Computed values

Q: What does r²SCANh give for ThBeN2 (P21)?
A: The net spin moment is 0.0 μB per atom.

Task: estimate the r²SCAN+rVV10 result for Ag2Mg7SnTe10 (P2).
Answer: V/N 33 Å3/atom

Q: What does r2SCAN give for Ti3ZnGa8 (P4/mmm)?
A: The ρ is 6.99 g/cm3, the formation energy ΔEcp relative to the most competing phases is 45 meV atom⁻¹, the cohesive energy Ec is 3.54 eV atom⁻¹ and the electronic density of states at the Fermi level N(EF) is 0.43 per eV per atom.

Q: What does r2SCAN give for the (001) surface of KCa2Y2Os6Si6 (I4/mmm)?
A: The surface energy is 0.2 J/m^2.

Task: estimate the HSE06 result for CdSnS2 (R-3m).
Answer: calculated VBM–CBM gap 0.8 eV

Task: estimate the rev-vdW-DF2 result for Bi2TeS2 (Pnma).
Answer: ΔEf -0.3 eV atom⁻¹

Q: What does r2SCAN give for CaSr2Li4Ge2N6 (Cm)?
A: The net spin moment is 0.0 μB per atom.

Task: estimate the r2SCAN result for NiCoB (P4/mbm).
Answer: bulk elastic modulus 273 GPa

Q: What does r2SCAN give for a (001)-oriented Cu7V6Mg surface (C2/m)?
A: The workfunction is 3.7 eV.

Q: What does r2SCAN give for Sr2Ca7(O2)(OH)16 (C2/m)?
A: The calculated VBM–CBM gap is 3.7 eV.

Q: What does r2SCAN give for Zr2O (Imma)?
A: The net spin moment is 0.0 μB per atom.

Task: estimate the r2SCAN result for a (011)-oriented In14HgGe6S28 surface (P1) (remark: may be polar).
Answer: surface energy 0.3 J/m^2